Relaxed structures from a DFT study of the aqueous cleavage of the Si-O bond of Si(OH)F2-OSiH3 (a cluster model of SiO2) by OH⁻; 6 further explicit waters

They can include metastable forms and fragments. Learned potentials proposed many of the starting structures.

The reactants' complex (2 F, 17 H, 9 O and 2 Si atoms, charge -1, singlet), relaxed in B3LYP-D4 in a continuum of water:
30
pbc="F F F"
O 0.216 1.267 0.607
Si -0.734 2.44 0.195
F -0.189 3.888 0.667
F -2.172 2.369 0.931
O -1.08 2.587 -1.38
Si -0.627 2.393 -2.952
O 2.825 1.085 1.104
O -2.065 -1.169 -1.398
O 1.208 -2.88 0.215
O -0.474 -0.549 2.492
O -1.524 -2.604 0.867
O 0.598 -0.6 -1.316
O 2.186 -1.354 2.347
H -2.202 -3.256 1.097
H 0.841 2.213 -3.042
H -1.028 3.609 -3.697
H -1.317 1.213 -3.519
H 1.249 -1.108 2.536
H -1.105 -0.916 -1.459
H -2.531 -0.34 -1.212
H 3.26 0.974 0.246
H 0.266 -2.94 0.483
H -0.277 0.14 1.806
H -0.911 -1.274 1.995
H 1.861 1.224 0.886
H -1.855 -2.131 0.061
H 0.892 -1.411 -0.841
H 0.511 0.084 -0.602
H 2.541 -0.543 1.915
H 1.641 -2.409 0.966

The products' complex (2 F, 17 H, 9 O and 2 Si atoms, charge -1, singlet), relaxed in B3LYP-D4 in a continuum of water:
30
pbc="F F F"
O 0.499 -2.79 -0.356
Si -0.591 -2.392 0.784
F -1.929 -3.185 0.345
F -0.188 -3.157 2.154
O -2.361 0.53 2.577
Si -1.917 2.111 2.69
O -0.832 -0.858 1.019
O 1.327 0.705 1.071
O -1.517 0.511 -1.254
O 2.617 -1.198 -0.516
O -0.418 -1.467 -2.866
O 1.924 0.09 -2.873
O 0.833 2.085 -1.224
H 1.331 -2.227 -0.416
H -1.847 2.761 1.355
H -0.589 2.268 3.344
H -2.942 2.795 3.514
H -1.788 -0.063 1.991
H 1.497 1.037 1.964
H 0.506 0.136 1.13
H -1.32 0.034 -0.41
H -0.799 1.176 -1.315
H 2.477 -0.765 -1.394
H 2.348 -0.504 0.127
H -0.126 -2.084 -2.168
H -0.895 -0.761 -2.364
H 1.592 0.887 -2.404
H 1.118 -0.463 -2.996
H 0.923 3.048 -1.182
H 1.069 1.743 -0.326

An intermediate (2 F, 17 H, 9 O and 2 Si atoms, charge -1, singlet), relaxed in B3LYP-D4 in a continuum of water:
30
pbc="F F F"
O 0.607 -0.75 1.905
Si 1.491 0.213 0.842
F 0.507 1.592 1.301
F 2.418 -1.165 0.43
O 2.837 1.025 1.395
Si 4.432 0.643 1.508
O 1.042 0.371 -0.755
O -1.085 1.917 -1.663
O -2.139 -0.472 -2.654
O 0.02 -1.926 -1.898
O -1.131 -2.538 0.582
O -3.139 -0.706 -0.037
O -2.154 1.732 0.941
H -0.051 -0.255 2.414
H 5.027 0.365 0.177
H 5.119 1.82 2.096
H 4.655 -0.527 2.393
H -0.373 -2.301 -1.075
H -1.599 2.002 -0.834
H 0.345 1.031 -0.982
H -1.496 1.151 -2.123
H -1.361 -1.076 -2.511
H 0.496 -1.13 -1.561
H -2.522 -0.712 -3.511
H -0.488 -1.996 1.09
H -2.92 -0.617 -0.991
H -2.842 0.142 0.36
H -1.883 -1.92 0.42
H -2.601 2.372 1.515
H -1.214 1.716 1.226

An intermediate (2 F, 17 H, 9 O and 2 Si atoms, charge -1, singlet), relaxed in B3LYP-D4 in a continuum of water:
30
pbc="F F F"
O 0.542 -0.566 -0.766
Si 1.03 0.948 -0.892
F 1.547 0.927 -2.514
F 2.547 1.324 -0.394
O -0.02 2.205 -1.144
Si -0.569 3.018 -2.464
O -2.09 1.279 1.402
O 0.316 -2.112 -2.904
O 2.114 -2.249 0.522
O 0.605 1.316 1.057
O -1.646 -1.214 0.444
O 1.44 -0.657 2.677
O -1.039 -1.864 3.024
H 3.005 -2.174 0.151
H -1.613 3.958 -1.991
H -1.168 2.095 -3.459
H 0.518 3.794 -3.111
H -2.125 0.373 1.004
H 0.419 -1.509 -2.109
H 0.181 -2.993 -2.527
H -0.789 -0.977 -0.056
H 1.548 -1.619 -0.02
H 0.932 0.601 1.676
H -0.375 1.377 1.208
H -2.529 1.857 0.759
H -2.184 -1.749 -0.157
H 0.577 -1.073 2.913
H 1.81 -1.266 1.994
H -1.328 -1.683 2.095
H -1.658 -1.369 3.58

An intermediate (2 F, 17 H, 9 O and 2 Si atoms, charge -1, singlet), relaxed in B3LYP-D4 in a continuum of water:
30
pbc="F F F"
O 1.056 -1.181 -0.368
Si 1.78 0.268 -0.604
F 2.49 -0.22 -2.069
F 3.267 0.509 0.04
O 0.968 1.513 -1.33
Si 0.758 2.023 -2.882
O -1.438 1.28 1.052
O -1.038 -1.558 -2.067
O -2.34 0.788 -1.504
O 1.143 0.988 1.02
O -2.166 -1.003 2.352
O 1.701 -0.479 3.119
O 0.143 -2.03 1.826
H -3.289 0.594 -1.508
H 0.207 0.949 -3.743
H 2.038 2.499 -3.46
H -0.199 3.154 -2.843
H -1.761 0.494 1.564
H -0.241 -1.478 -1.482
H -0.685 -1.555 -2.97
H 0.67 -1.505 0.55
H -1.903 -0.066 -1.75
H 1.396 0.499 1.866
H 0.133 1.121 1.037
H -1.775 1.134 0.134
H -2.234 -0.913 3.314
H 1.083 -1.192 2.711
H 1.26 -0.172 3.925
H -1.275 -1.473 2.184
H 0.251 -2.989 1.887
